Computed values

Within AMSET without the carriers' screening of phonons (r²SCAN's bands fitted to HSE06's, with spin-orbit coupling), tetragonal Ag2BeGeTe4 in I-4, #82 (temperature: 300, bands: hse06, carriers: electrons, doping: 19) is found to have an electron mobility at 300 K (AMSET) of 350 cm² V⁻¹ s⁻¹, an electron drift mobility along the second-best axis at T = 300 K from AMSET of 342 cm² V⁻¹ s⁻¹, a fraction of electron scattering due to polar phonons in the pure crystal at 300 K of 87 %, a 1/τ_POP (electrons, pure crystal, 300 K) of 14.0 per ps, an AMSET-calculated mobility at 300 K for an electron concentration of 10¹⁹ cm⁻³ of 179 cm² V⁻¹ s⁻¹ and an electron conductivity σ_n at 300 K (10¹⁹ electrons/cm³, AMSET) of 287 S/cm.
Within AMSET without the carriers' screening of phonons (r²SCAN's bands fitted to HSE06's, with spin-orbit coupling), cubic TiFeRhAl in F-43m, #216 (temperature: 300, bands: hse06, carriers: electrons, doping: 19) is found to have an electron mobility at 300 K (AMSET) of 130 cm² V⁻¹ s⁻¹, an electron drift mobility along the second-best axis at T = 300 K from AMSET of 130 cm² V⁻¹ s⁻¹, a fraction of electron scattering due to polar phonons in the pure crystal at 300 K of 72 %, a 1/τ_POP (electrons, pure crystal, 300 K) of 10.0 per ps, an AMSET-calculated mobility at 300 K for an electron concentration of 10¹⁹ cm⁻³ of 92 cm² V⁻¹ s⁻¹ and an electron conductivity σ_n at 300 K (10¹⁹ electrons/cm³, AMSET) of 147 S/cm.